We ran DFT (r2SCAN) on Al4C2SSe (I-4) (+1.8% shear strain between [100] and [001]) and found that its mean nearest-neighbour distance is 2.076 Å, its d_min(Se–first shell) is 2.457 Å and its d_max from Se to its first coordination shell is 2.478 Å. When YTi2Ru3 (P4/mmm) is calculated with mBEEF, the near-Fermi-level density of states (DOS, window half-width ≈ 0.2 eV) is 0.317 states/eV per atom. We ran hybrid DFT (HSE06) on K4Pd2S5O (Cm, no. 8) and found that its calculated E_gap is 1.35 eV. We ran rSCAN on BaPbCl4 (P4/mmm, no. 123) and found that its electron band mass is 0.45 mₑ. We ran GW (G₀W₀@HSE06) on cubic BZO (Pm-3m, no. 221) and found that its calculated E_gap is 5.18 eV. As measured, it has a band gap of 5.3 eV (cubic perovskite). When Sr3Ca3SnS8 (R-3m, no. 166) (-1.5% uniaxial deformation along [11-20]) is calculated with DFT-PBEsol, the E_strain is 1.266 meV atom⁻¹ and the uniaxial stress (tension positive) is -1.062 GPa. We ran DFT (r2SCAN) on Pd2AuGaSn (P3m1, no. 156) and found that its volume is 18.4 Å³ per atom. When Y3CuZn2 (P4/mmm, no. 123) is calculated with DFT (r2SCAN), the phonon contribution to the basal-plane electrical resistivity at 300 K is 47.66 μΩ cm, the c-axis electron-phonon resistivity at 300 K is 58.21 μΩ cm, the λe-ph is 0.573 and the mean free path of electrons at 300 K is 2.935 nm. We ran PET-MAD-S 1.6 (machine-learned potential) on TiIr3O8 (R-3) and found that its volume is 9.7 Å³ per atom. When Lu2PbI2 (R-3m, no. 166) is calculated with DFT (LDA), the near-Fermi-level density of states (DOS, window half-width ≈ 0.2 eV) is 0.152 states/eV per atom. When In3GaP3Bi (Cm) is calculated with MACE-MPA-0 (machine-learned potential) (remark: without LO-TO splitting), the highest-frequency Γ mode without LO–TO splitting is 309 1/cm. When CaMgCdSb2 (Cm, no. 8) is calculated with DFT-PBEsol, the volume is 27.8 Å³ per atom.